[rVV10] TaNbO4 [Pmmm], +1% uniaxial strain along [010]: density of electronic states g(E) within roughly 0.4 eV on either side of the Fermi level = 0.411 states/eV per atom